When a potassium atom occupying a barium lattice site (KBa) (site 2 of 2) in Ba6NO3F2 (C2/m) (1 in 18) is calculated with hybrid DFT (HSE06), the density of states within about 0.4 eV of the Fermi level is 0.151 states/eV per atom. We ran HSEsol on Zn2CuY3 (P4/mmm) and found that its density of states within about 0.4 eV of the Fermi level is 0.609 states/eV per atom. When a germanium atom occupying a gallium lattice site (GeGa) (6-fold site) in Al2Ga3InSb6 (P2) (1 in 12) is calculated with DFT-PBEsol, the density of states within about 0.4 eV of the Fermi level is 0.385 states/eV per atom. We ran WC on TaTi2Si6 (C222) and found that its density of states within about 0.4 eV of the Fermi level is 0.316 states/eV per atom. We ran DFT (LDA) on the neutral lithium interstitial (Li_i) in PbPtAsO6 (P312) (27-atom cell) and found that its density of states within about 0.4 eV of the Fermi level is 0.297 states/eV per atom. We ran DFT (r2SCAN) on a thallium atom occupying an aluminum lattice site (TlAl) (site 2 of 4) in Al8MgSr3 (R3m) (1 in 32) and found that its density of states within about 0.4 eV of the Fermi level is 0.504 states/eV per atom. When NiV (Cmmm) is calculated with DFT (r2SCAN), the density of states within about 0.4 eV of the Fermi level is 0.900 states/eV per atom. We ran DFT (LDA) on an isolated sheet of Mo3TaS4Se4 and found that its density of states within about 0.4 eV of the Fermi level is 0.348 states/eV per atom. When a palladium atom occupying a platinum lattice site (PdPt) (site 1 of 4) in ZnPt7Ca2P3 (I-4m2) (1 in 14) is calculated with HISS, the density of states within about 0.4 eV of the Fermi level is 0.220 states/eV per atom. When Zn3Ni2Sr (P6/mmm) is calculated with BLYP, the density of states within about 0.4 eV of the Fermi level is 0.526 states/eV per atom. We ran BEEF-vdW on a scandium atom occupying a barium lattice site (ScBa) (site 2 of 2) in 6H-FeBaO3 (1 in 6) and found that its density of states within about 0.4 eV of the Fermi level is 0.332 states/eV per atom, its spin polarisation near the Fermi level is -81.33 %, its net spin moment of the cell is 18.99 μB and its largest spin moment on one atom is 3.680 μB. We ran HSEsol on Au4CoRu4 (I4/mmm) and found that its density of states within about 0.4 eV of the Fermi level is 0.500 states/eV per atom, its spin polarisation near the Fermi level is 6.25 % and its largest spin moment on one atom is 2.507 μB.